First-principles data

## β-Si3N4(0001) with surface group densities of 6.0 nm⁻² (OH) and 6.0 nm⁻² (NH), tricarbonyl(trimethylenemethane)ruthenium adsorbed on a full inhibitor layer of (dimethylamino)trimethylsilane (bound by SiMe3(NMe2) + H* → SiC3H9* + C2H7N; 2.0 per nm²), less one molecule per cell,, 1.50 nm² surface unit cell, gas-phase pressure of 10 Pa
transition-state theory on HSE06-D3(BJ)//r2SCAN+rVV10 results
remark: not checked against measurements; the slab has a lower form; with estimated vibrations
log10(equilibrium coverage) of the molecularly adsorbed species at 250 °C, as a fraction of sites and with reactions neglected: -7.4

## isolated system of one neutral hydrogen atom and one neutral iridium atom, lowest electronic state found, relative to the separated-atom limit
scalar-relativistic r2SCAN results
remark: not checked against measurements; lacks spin-orbit coupling, which matters here
two-body interaction energy at 1 Å separation: 4.861 eV
two-body interaction energy at 1.1 Å separation: 1.034 eV
two-body interaction energy at 1.2 Å separation: -1.240 eV
two-body interaction energy at 1.3 Å separation: -2.527 eV

## substitutional nitrogen impurity (N_O) in low-density (5.24 g cm⁻³) amorphous InGaZnO4, O site, original bond lengths 2.00 Å (Zn), 2.04 Å (In), 2.05 Å (In)
DFT-HSE06 results
remark: a learned potential made the glass; not checked against measurements, and a related check on crystals missed; one site in one model
ΔE_rxn of O vacancy filling (½N2 reference, charge 0 → -1, EF = EC, negative when favored): 0.95 eV
ΔE_rxn of O vacancy filling (½N2 reference, charge +2 → -1, EF = EC, negative when favored): 0.69 eV

## H-terminated 4H-SiC(0001), reaction NH2(g) + H* → NH3(g) (abstraction by a radical) at a surface Si atom, 0.98 nm² supercell
RPBE//r2SCAN+rVV10 results
remark: not checked against measurements
adsorption energy prior to reaction (negative values indicate binding): 0.03 eV
net energy change from isolated reactants to isolated products: -1.04 eV
ΔE (separated reactants → adsorbed products, before desorption): -1.00 eV
desorption energy of the gas-phase product: -0.04 eV